DFT results

## Sr4ZrTi3O12 (space group No. 123)
r2SCAN shifted to the HSE06 gap results
refractive index at long wavelengths: 2.15
electronic permittivity: 4.62
refractive index at 589 nm: 2.22
birefringence at long wavelengths: 0.014
birefringence at 589 nm: 0.014
Abbe number: 21

## γ′-V2O5
DFT (r2SCAN) results
shear modulus: 21.2 GPa
Young's modulus: 51.4 GPa
Poisson ratio: 0.21
density: 3.13 g/cm³
hydrostatic bulk modulus: 19.9 GPa
universal anisotropy index: 3.8
experimental value: V2O5 (Pmmn): bulk modulus 50 GPa; V2O5 (rhombic, Pmmn): density 3.357 g/cm³ (291 K)